Simulation summary

a-SiO2 with free OH at 1.4 per nm², ligand transfer O* + CCl4 → O-CCl3* + Cl*, which hands Cl to a top Si atom (originally bonded to 4 O), 1.45 nm² supercell | r²SCAN+rVV10 (remark: one patch of a glass that a learned potential made; the saddle may be that of another motion; the site is in a strained three-membered ring; the surface is metastable, as it has a lower form) | Bader charge of the reacting Si atom at the transition state 3.28 e | Bader charge of the reacting O atom at the transition state -1.64 e | Bader charge of the reacting C atom at the transition state 0.51 e | Bader charge of the reacting Cl atom at the transition state -0.79 e